DFT results

Within r2SCAN+rVV10, Sc$_{2}$CuKSe$_{4}$ (Cmcm, #63) is found to have an energy of formation of -1.59 eV/atom.
Within vdW-DF-cx, Ta$_{3}$Te$_{2}$Se$_{4}$ (C2/m, #12) is found to have an energy of formation of -0.69 eV/atom.
Within r2SCAN+U+rVV10, CrRb$_{2}$F$_{4}$ (P2$_{1}$/c, #14) is found to have an energy of formation of -2.87 eV/atom.
Within GGA-PBE, Cu3FeS4 (P3m1) is found to have an energy of formation of -0.24 eV/atom.
Within r2SCAN+rVV10, PbSrP$_{2}$S$_{6}$ (P2$_{1}$, #4) is found to have an energy of formation of -0.95 eV/atom.
Within r²SCAN, La2PdIn8 (P4/mmm) is found to have an energy of formation of -0.58 eV/atom.
Within r2SCAN+rVV10, SrCu4P2 (R-3m) is found to have an energy of formation of -0.47 eV/atom.
ZnLi$_{4}$S$_{3}$ (P3m1, #156) was studied in r²SCAN, where its energy of formation equals -1.28 eV/atom.